First-principles data

Q: What does transition-state theory on rev-vdW-DF2//r2SCAN+rVV10 give for the reaction O-H* + [Cu(iPr-amd)]2 → O-Cu2(iPr-amd)* + HiPr-amd (first ligand exchange; iPr-amd = N,N'-diisopropylacetamidinato) on α-cristobalite SiO2(101) at a hydroxyl coverage of 4.9 nm⁻² (one OH per silanol Si) (1.63 nm² cell) (remark: r2SCAN+rVV10 missed its lab check on barriers; the products lie above the transition state)?
A: The log10 of the rate constant of crossing the barrier in s⁻¹ (from the adsorbed state, 100 °C) is 7.7, the log10 of the rate constant of crossing the barrier in s⁻¹ (from the adsorbed state, 200 °C) is 8.7, the log10 of the rate constant of crossing the barrier in s⁻¹ (from the adsorbed state, 300 °C) is 9.3 and the log10 of the rate constant of crossing the barrier in s⁻¹ (from the adsorbed state, 400 °C) is 9.8.

Task: estimate the transition-state theory on HSE06-D3(BJ)//r2SCAN+rVV10 with a ωB97M-V cluster correction result for the etch step (*Si)3Si(CH3) + HF(g) + HF(g) → (*Si)3SiF + CH4(g) + HF(g) (HF replacing CH3, with a second HF as the proton's relay) on Si(111):CH3 (one CH3 bound to each first-layer Si) (1.15 nm² cell) (remark: r2SCAN+rVV10 missed its lab check on barriers; a lower path may exist).
Answer: log10 of the rate constant of crossing the barrier in s⁻¹ (from the adsorbed state, 25 °C) -26.2, log10 of the rate constant of crossing the barrier in s⁻¹ (from the adsorbed state, 250 °C) -10.2 and log10 of the rate constant of crossing the barrier in s⁻¹ (from the adsorbed state, 600 °C) -1.7

Task: estimate the transition-state theory on HSE06-D3(BJ)//r2SCAN+rVV10 with a CCSD(T) cluster correction result for the etch step (*Ge)SiH2F + HF(g) + H2O(g) → *GeH + H2O(g) + SiH2F2(g) (HF breaking the last Si-Ge back bond, with H2O as the proton's relay) on Ge(111):H (1 H per top Ge) (1.25 nm² cell) (remark: r2SCAN+rVV10 missed its lab check on barriers).
Answer: log10 of the rate constant of crossing the barrier in s⁻¹ (from the adsorbed state, 25 °C) -4.4, log10 of the rate constant of crossing the barrier in s⁻¹ (from the adsorbed state, 250 °C) 1.7 and log10 of the rate constant of crossing the barrier in s⁻¹ (from the adsorbed state, 600 °C) 4.9